Simulation summary

## CsCl-type IrAl, at 6 GPa
AM05 results
remark: doubtful
DOS near EF (about ±0.2 eV): 0.214 states/eV per atom

## V2C (P-3m1)
PBE results
DOS near EF (about ±0.2 eV): 0.529 states/eV per atom
average Fermi velocity: 2.066 10⁵ m/s

## C1 Ge1 Li2 (P6_3/mmc, #194)
PBE results
remark: doubtful
DOS near EF (about ±0.2 eV): 0.375 states/eV per atom

## K (Im-3m, #229), uniaxial strain ε = +2% along [110]
r2SCAN results
DOS near EF (about ±0.2 eV): 0.703 states/eV per atom
average Fermi velocity: 8.962 10⁵ m/s
direction-averaged Drude plasma frequency: 4.248 eV
bulk resistivity × MFP, directional mean: 22.86 10⁻¹⁶ Ω m²
ΔE vs. the undeformed cell: -0.371 meV/atom
σ_uniaxial (tensile > 0): 0.011 GPa
expt.: unstrained K (Im-3m): plasma energy = 3.9 eV

## Zr2NbCN2 (I4mm)
AM05 results
DOS near EF (about ±0.2 eV): 0.300 states/eV per atom

## C2 Ta1 V1 (P-6m2, #187), lattice fixed to that of TaNbC2
r2SCAN+SOC results
DOS near EF (about ±0.2 eV): 0.608 states/eV per atom
average Fermi velocity: 4.129 10⁵ m/s

## Mo1 P3 Re1 Ta1 (P-6, #174)
PBE+rVV10L results
DOS near EF (about ±0.2 eV): 0.363 states/eV per atom

## fluorite-type PtGa2 (Fm-3m)
r2SCAN results
DOS near EF (about ±0.2 eV): 0.352 states/eV per atom
average Fermi velocity: 11.40 10⁵ m/s
direction-averaged Drude plasma frequency: 8.459 eV
bulk resistivity × MFP, directional mean: 8.156 10⁻¹⁶ Ω m²

## δ-TiH2 (Fm-3m, #225)
PBE results
DOS near EF (about ±0.2 eV): 0.581 states/eV per atom
average Fermi velocity: 1.911 10⁵ m/s

## hcp La (P6_3/mmc, #194)
PBE results
remark: doubtful
DOS near EF (about ±0.2 eV): 1.829 states/eV per atom
average Fermi velocity: 3.028 10⁵ m/s

## 1T-PdTe2, at 2 GPa
SCAN results
DOS near EF (about ±0.2 eV): 0.458 states/eV per atom
average Fermi velocity: 7.379 10⁵ m/s

## Mo1 Ru2 (I4/mmm, #139)
PW91 results
DOS near EF (about ±0.2 eV): 1.287 states/eV per atom
average Fermi velocity: 4.300 10⁵ m/s

## C1 Ti1 (Fm-3m, #225), lattice fixed to that of ZrC
PBEsol results
DOS near EF (about ±0.2 eV): 0.183 states/eV per atom
average Fermi velocity: 5.209 10⁵ m/s

## ThCr2Si2-type LaIr2Si2
LDA results
DOS near EF (about ±0.2 eV): 0.389 states/eV per atom

## Sn1 Ti1 Y1 (P4/nmm, #129), lattice fixed to that of YTiGe
WC results
DOS near EF (about ±0.2 eV): 1.081 states/eV per atom

## CrB-type NiB, (001) in-plane biaxial strain of +1%
PBEsol results
DOS near EF (about ±0.2 eV): 0.290 states/eV per atom
average Fermi velocity: 4.479 10⁵ m/s
direction-averaged Drude plasma frequency: 4.899 eV
bulk resistivity × MFP, directional mean: 10.93 10⁻¹⁶ Ω m²
ΔE vs. the undeformed cell: 2.177 meV/atom
avg. in-plane stress (+ = tension): 4.400 GPa

## Ag1 Au1 In1 Sn1 (P3m1, #156), lattice fixed to that of InAuPdSn
r2SCAN results
DOS near EF (about ±0.2 eV): 0.284 states/eV per atom
average Fermi velocity: 11.57 10⁵ m/s

## Ge1 Pd1 Ru1 (F-43m, #216)
rVV10 results
DOS near EF (about ±0.2 eV): 0.838 states/eV per atom
average Fermi velocity: 4.437 10⁵ m/s

## C1 Mo1 W1 (P3m1, #156)
r2SCAN results
DOS near EF (about ±0.2 eV): 0.453 states/eV per atom
average Fermi velocity: 6.764 10⁵ m/s
Voigt–Reuss–Hill shear modulus: 162.4 GPa
Young's modulus (Voigt–Reuss–Hill average): 414.6 GPa
elastic constant C11: 524.6 GPa
elastic constant C12: 151.1 GPa